Computed values

| Crystal | Method | Remark | Result |
|---|---|---|---|
| monoclinic Nb2O5(100) covered by 4H SiC(11-20) | r2SCAN+rVV10 with HSE06 band edges | - | VBO (SiC − Nb2O5) 2.01 eV; CBO (SiC − Nb2O5) 1.05 eV |
| rhombohedral Ba2NF(0001) covered by trigonal SrMg2As2(0001) | r2SCAN+rVV10 with HSE06 band edges | - | VBO (SrMg2As2 − Ba2NF) -0.191 eV; CBO (SrMg2As2 − Ba2NF) -0.172 eV |
| C2221 Y3TaO7(100) on F-43m CdSe(110) | r2SCAN+rVV10 with HSE06 band edges | - | VBO (Y3TaO7 − CdSe) -1.52 eV; CBO (Y3TaO7 − CdSe) 2.15 eV |
| tetragonal CuAlS2(110) covered by α-Li3N(10-10) | r2SCAN+rVV10 with HSE06 band edges | - | VBO (Li3N − CuAlS2) 1.89 eV; CBO (Li3N − CuAlS2) 0.762 eV |
| P-3m1 MgBr2(0001) on R-3m RbLaSe2(10-14), fit 2 | r2SCAN+rVV10 with HSE06 band edges | - | VBO (MgBr2 − RbLaSe2) -3.06 eV; CBO (MgBr2 − RbLaSe2) -0.467 eV |
| tetragonal HfO2(001) covered by rhombohedral BaTiF6(10-10) | r2SCAN+rVV10 with HSE06 band edges | - | VBO (BaTiF6 − HfO2) -2.22 eV; CBO (BaTiF6 − HfO2) -1.89 eV |
| P-3m1 SrZn2P2(0001) on R-3m KPrS2(0001) | r2SCAN+rVV10 with HSE06 band edges | 4f levels left out | VBO (SrZn2P2 − KPrS2) -0.379 eV; CBO (SrZn2P2 − KPrS2) -2.01 eV |
| cubic CrN(100) covered by tetragonal InGaAs2(001) [zincblende (100)] | r2SCAN+rVV10 with HSE06 band edges | - | VBO (InGaAs2 − CrN) 0.681 eV; CBO (InGaAs2 − CrN) -0.378 eV |
| tetragonal Cu2CdSiTe4(001) covered by matlockite-type PbBrF(001) | r2SCAN+rVV10 with HSE06 band edges | - | VBO (PbBrF − Cu2CdSiTe4) -2.44 eV; CBO (PbBrF − Cu2CdSiTe4) -0.320 eV |
| tetragonal BaTiO3(100) covered by cubic ZnAl2O4(100) | r2SCAN+rVV10 with HSE06 band edges | - | VBO (ZnAl2O4 − BaTiO3) -1.94 eV; CBO (ZnAl2O4 − BaTiO3) 0.812 eV |
| rhombohedral MoS2(0001) covered by monoclinic ScAl3N4(010) [wurtzite (11-20)] | r2SCAN+rVV10 with HSE06 band edges | - | VBO (ScAl3N4 − MoS2) -0.600 eV; CBO (ScAl3N4 − MoS2) 3.03 eV |
| tetragonal InPS4(100) covered by rhombohedral MoS2(0001) | r2SCAN+rVV10 with HSE06 band edges | - | VBO (MoS2 − InPS4) 1.77 eV; CBO (MoS2 − InPS4) -0.282 eV |